r2SCAN run on tetragonal lead(II) titanate (P4mm, no. 99) finished: net magnetic moment = 0.0 μB/atom
HSE06 run on tetragonal CsNaO (P4/nmm, no. 129) finished: net magnetic moment = 0.0 μB/atom
r2SCAN run on orthorhombic SrZn₂Ge₂O₇ (Cmcm, no. 63) finished: net magnetic moment = 0.0 μB/atom
r2SCAN run on orthorhombic ThRhAlSi (Cmcm, no. 63) finished: net magnetic moment = 0.0 μB/atom
optB86b-vdW run on orthorhombic PtBr₂F (Immm, no. 71) finished: net magnetic moment = 0.0 μB/atom
r2SCAN+rVV10 run on PdAsP (C2) finished: net magnetic moment = 0.0 μB/atom
r2SCAN+rVV10 run on tetragonal ordered Hg₀.₂₅Zn₀.₇₅Te (I4̄2m, no. 121) finished: net magnetic moment = 0.0 μB/atom
rev-vdW-DF2 run on PdP2Br6 (R-3) finished: net magnetic moment = 0.0 μB/atom
PBEsol run on rhombohedral ordered Mg₀.₂₅Cd₀.₇₅Ag (R3̄m, no. 166) finished: net magnetic moment = 0.0 μB/atom
r2SCAN run on hexagonal YbHgSn (P6̄2m, no. 189) finished: net magnetic moment = 0.0 μB/atom
r2SCAN+rVV10 run on rhombohedral Ti₃Mo₃Ge₂ (R32, no. 155) finished: net magnetic moment = 0.1 μB/atom
r2SCAN run on cubic TiZn₇ (Fm3̄m, no. 225) (remark: the magnetic order is undecided) finished: net magnetic moment = 0.0 μB/atom